Computed values

## hexagonal Ag2O (P-3m1)
DFT-PBEsol results
electronic DOS g(E_F): 0.680 states/eV per atom
average band velocity magnitude at E_F: 3.649 10⁵ m/s

## Ca₂TiMoO₆ (P4/mmm, No. 123), in the Ca₂TiMnO₆ lattice
DFT-PBE results
electronic DOS g(E_F): 0.243 states/eV per atom

## Ba₂TiNbSe₆ (P3̄m1, No. 164)
DFT (LDA) results
remark: doubtful
electronic DOS g(E_F): 0.143 states/eV per atom

## HfWAl (P6̄m2, No. 187), in the TiWAl lattice
PW91 results
electronic DOS g(E_F): 0.380 states/eV per atom
average band velocity magnitude at E_F: 6.683 10⁵ m/s